Al [Fm-3m], (001) surface, 4.0 Å film
functional: PBEsol
surface formation energy: 1.1 J m⁻²
experiment: Al (Fm-3m): mean surface energy = 0.98 J/m² (solid-vapor surface)

Cr2VAs2I2 [C2/m], (001) surface, 12.2 Å film
functional: SevenNet-l3i5 (machine-learned potential)
surface formation energy: 0.1 J m⁻²

Ba2ScTaS6 [R-3], (11-20) surface, 10.6 Å film
functional: PET-OMAD-S (machine-learned potential)
surface formation energy: 0.5 J m⁻²

RuPdSi4 [R-3m], (11-20) surface, 8.1 Å film
functional: PBE
surface formation energy: 1.1 J m⁻²

SrGeTeS6 [P312], (11-20) surface, 6.3 Å film
functional: r²SCAN
remark: doubtful: it includes the strain energy of another functional's geometry
surface formation energy: -0.2 J m⁻²

WGe2 [I4/mmm], (100) surface, 5.0 Å film
functional: optB86b-vdW
remark: doubtful: it includes the strain energy of another functional's geometry
surface formation energy: 1.9 J m⁻²

tetragonal lithium gallium oxide (LiGaO₂) [I4₁/amd], (001) slab, 8.5 Å film
functional: r²SCAN
remark: doubtful: it includes the strain energy of another functional's geometry
surface formation energy: 1.2 J m⁻²

(101̄0)-oriented hexagonal nickel(II) selenide surface, 9.5 Å film
functional: r²SCAN
surface formation energy: 0.5 J m⁻²

hexagonal lithium zinc antimonide (LiZnSb) [P6₃mc], (112̄0) slab, 4.3 Å film
functional: PBE
remark: doubtful: it includes the strain energy of another functional's geometry
surface formation energy: 0.6 J m⁻²

(010)-oriented monoclinic HfSi₂Ti surface [P2₁/m], 9.2 Å film
functional: r²SCAN
remark: doubtful: it includes the strain energy of another functional's geometry
surface formation energy: 1.9 J m⁻²

(001)-oriented rock salt scandium mononitride surface, 17.9 Å film
functional: PET-OMAD-S (machine-learned potential)
surface formation energy: 1.4 J m⁻²

(100)-oriented tetragonal BLaNNi surface [P4/nmm], 7.5 Å film
functional: PBE
surface formation energy: 1.5 J m⁻²

(001)-oriented monoclinic Au₄Cu surface [C2/m], 5.8 Å film
functional: PBE
surface formation energy: 0.7 J m⁻²
experiment: Cu0.2Au0.8 (alloy): mean surface energy = 1.14 J/m² (1123 K)

(001)-oriented monoclinic Cu₅Ni₂ surface [C2/m], 14.9 Å film
functional: EAM (force field)
surface formation energy: 2.5 J m⁻²

(010)-oriented monoclinic HfSe₄Zr surface [P2₁/m], 7.9 Å film
functional: PBEsol
remark: doubtful: it includes the strain energy of another functional's geometry
surface formation energy: 0.9 J m⁻²

(101̄0)-oriented rhombohedral C₂TaTi surface [R3̄m], 5.4 Å film
functional: PET-OMat-S (machine-learned potential)
surface formation energy: 3.5 J m⁻²